- vacuum-separated HfO₂ (101) slab containing 8 cation planes and constructed from the non-centrosymmetric orthorhombic structure (space group Pca2_1), polar c axis, 1 O replaced by N on the positive surface and 1 by F on the negative surface per 36 Å² cell: r²SCAN+rVV10 (remark: not checked against measurements; the k-mesh can miss a band edge) electron affinity (from the bulk band edge, polarization's positive face) 1.95 eV, electron affinity (from the bulk band edge, polarization's negative face) 2.68 eV
- vacuum-separated ZrO₂ (010) slab containing 6 cation planes and constructed from the non-centrosymmetric orthorhombic structure (space group Pca2_1), polar c axis, 2 O replaced with F (2 F per O) on each face of a 27 Å² surface cell: one-shot HSE06 on r²SCAN+rVV10 orbitals and geometries (remark: not checked against measurements; it may have no barrier to the lower form; only metastable; the k-mesh can miss a band edge) electron affinity (from the bulk band edge, face with the higher vacuum level) 4.88 eV, electron affinity (from the bulk band edge, face with the lower vacuum level) 3.07 eV